Computed values

Compound & Space group & Case & Functional & Result \\
\hline
tetragonal In$_{3}$GaAs$_{4}$ & P-4m2 & biaxially strained by +1.5% in the (110) plane & AM05 & lowest Γ-point phonon frequency excluding acoustic modes (imaginary reported as negative) 48.80 1/cm \\
orthorhombic Cu$_{2}$ZnGeSe$_{2}$Te$_{2}$ & Fmm2 & - & r2SCAN & lowest Γ-point phonon frequency excluding acoustic modes (imaginary reported as negative) 55.99 1/cm; lattice thermal conductivity (κ$_{xx}$ + κ$_{yy}$ + κ$_{zz}$)/3 at 300 K 6.399 W/m-K; mean phonon thermal conductivity κ$_{ph}$ at 300 K, excluding phonon-isotope scattering 6.502 W/m-K \\
Ca2HfZrSbP3 & Pm & - & r2SCAN & lowest Γ-point phonon frequency excluding acoustic modes (imaginary reported as negative) 80.62 1/cm \\
monoclinic KSnBrI$_{2}$ & P2$_{1}$/m & - & rVV10 & lowest Γ-point phonon frequency excluding acoustic modes (imaginary reported as negative) 23.38 1/cm \\
LaCu2HgSi & I4mm & - & PBEsol & lowest Γ-point phonon frequency excluding acoustic modes (imaginary reported as negative) 32.68 1/cm \\
cubic CdMgPtSb & F-43m & - & PET-OMAD-S (machine-learned potential) & lowest Γ-point phonon frequency excluding acoustic modes (imaginary reported as negative) 17.98 1/cm \\
tetragonal Ca$_{2}$HgP$_{2}$ & I4/mmm & - & r2SCAN & lowest Γ-point phonon frequency excluding acoustic modes (imaginary reported as negative) 59.74 1/cm \\
tetragonal Li$_{7}$O$_{2}$Cl$_{3}$ & I4/mmm & at p = 6 GPa & r2SCAN & lowest Γ-point phonon frequency excluding acoustic modes (imaginary reported as negative) 118.1 1/cm; average high-frequency dielectric constant 3.007; mean long-wavelength refractive index 1.734; birefringence (n$_{e}$ − n$_{o}$) -0.003 \\